Computed values

At the r2SCAN+D3(BJ) level, the neutral tellurium vacancy in Te2 Ti3 (space group No. 139) (cell size N_atoms = 45) shows a near-Fermi-level density of states (DOS, window half-width ≈ 0.4 eV) of 0.819 states/eV per atom.
According to r2SCAN meta-GGA, Hg substituting for Cd (site 1 of 4) in Mg3Cd4Se2Te5 (space group P1) (1 in 8) has a cell parameter a of 4.524 Å, a lattice constant b of 7.809 Å, a lattice constant c of 13.46 Å, an average distance from the impurity site to the 4 nearest atoms of 2.839 Å and a lattice volume change on a per-atom basis of 0.059 %.
At the HSE06 hybrid DFT level, Nb1 Pt2 Zr5 (space group No. 115) shows a calculated bandgap of 0.00 eV.
According to GGA-PBEsol, a neutral gallium interstitial in Ba3 Ga4 Ru4 (space group No. 121) (33-atom cell, μi = μi(pure element)) (remark: doubtful) has an E_f of 1.11 eV.
According to LAK, the neutral palladium vacancy (site 3 of 4) in Pd9 Sb2 Zr1 (space group No. 123) (cell size N_atoms = 24) has a near-Fermi-level density of states (DOS, window half-width ≈ 0.4 eV) of 0.469 states/eV per atom.
According to TM, ordered Mg0.5Cd0.5Se0.5Te0.5 (space group No. 9) has a calculated bandgap of 1.66 eV.
According to r2SCAN meta-GGA, a substitutional zirconium impurity at the hafnium site in C2 Hf1 Ta3 (space group No. 164) (substitution level 1/6) has a near-Fermi-level density of states (DOS, window half-width ≈ 0.4 eV) of 0.463 states/eV per atom.
At the GGA-PBEsol level, the neutral sodium vacancy (8-fold site) in Na2 Pt1 Te2 (space group No. 36) (30-atom cell, μi = μi(pure element)) shows an E_f of 1.87 eV.
At the DFT-LDA level, NbSe2 (space group P63/mmc) shows a near-Fermi-level density of states (DOS, window half-width ≈ 0.4 eV) of 0.585 states/eV per atom.
According to MACE-MPA-0 (machine-learned potential), Co1 Ga1 Zr1 (space group No. 189) has a ΔEf of -0.57 eV/atom.
According to HSE06 hybrid DFT, a (110)-oriented Br6 K2 Os1 surface (space group No. 12) (slab thickness = 5.9 Å) has a net spin moment of 0.22 μB/atom.
At the GGA-PBEsol level, As1 Li1 S1 Se1 (space group No. 8) shows a V/N of 19.6 Å³/atom.
According to HSEsol, a (010)-oriented Nb1 Ni1 Rh1 surface (space group No. 38) (slab thickness = 5.4 Å) (remark: doubtful: the cell's symmetry or starting geometry may have kept it from a lower structure) has a workfunction of 4.52 eV.
According to r2SCAN meta-GGA, a neutral O vacancy (next to 2 Ti) in BaTiO3 (space group Pm) (30-atom cell) (remark: doubtful: the cell, or its vacuum, may be too small for this result) has a mean outward displacement of first-shell atoms from the defect site of 0.098 Å and a max. displacement of host atoms of 0.109 Å.
At the HSE12+SOC level, a (100)-oriented Ir5 V1 surface (space group No. 65) (slab thickness = 7.6 Å) shows a near-Fermi-level density of states (DOS, window half-width ≈ 0.2 eV) of 0.649 states/eV per atom.
At the GGA-PBEsol level, a (11-20)-oriented S1 Zr2 surface (space group No. 164) (slab thickness = 7.0 Å) shows a workfunction of 3.41 eV.